Simulation summary

crystal & symmetry & system & theory & remark & result \\
\hline
MgAl$_2$CGe & P3m1, trigonal & uniaxially strained by +1.2% along [0001] & DFT-r2SCAN & - & lattice constant a 3.739 Å; lattice constant c 6.371 Å; density 3.507 g/cm³; mean distance to the nearest neighbour 2.280 Å; shortest distance from Mg to its first shell of neighbours 2.695 Å; longest distance from Mg to its first shell of neighbours 2.953 Å \\
GaAlB$_2$N$_4$ & Cm, monoclinic & - & WC & doubtful & mean electron effective mass 0.72 m_e \\
MnO$_2$ & Pa$\bar{3}$, cubic & non-spin-polarized & rSCAN & doubtful & density of states within about 0.4 eV of the Fermi level 1.121 states/eV per atom \\
LaNiZnSi & Cmmm & - & DFT-PBE & - & density of states within about 0.2 eV of the Fermi level 0.778 states/eV per atom \\
CsCl-type PdMn & - & - & DFT-r2SCAN & not the ground state & net magnetic moment 2.27 μB/atom \\
ordered Cd$_{0.5}$Hg$_{0.5}$Se & P3m1, trigonal & (11$\bar{2}$0) biaxial strain, ε = -3% & PBE+D3 & - & lowest optical phonon at the zone centre (negative if imaginary) 18.73 cm⁻¹ \\
YScInN$_3$ & C2/m, monoclinic & C2/m ordering, 71% unlike pairs & DFT-PBEsol & - & formation energy -1.22 eV/atom \\
AlBN2 & P3m1 & - & DFT-r2SCAN & - & hole mass (harmonic mean over directions) 0.788 m_e \\